Computed values

Within rev-vdW-DF2//r²SCAN+rVV10, HfCl4 adsorbed on α-cristobalite SiO2(101) with 4.9 Cl per nm² (coverage 0.61 per nm², intact) (remark: not checked against measurements) is found to have an adsorption energy (negative if bound) of -0.29 eV.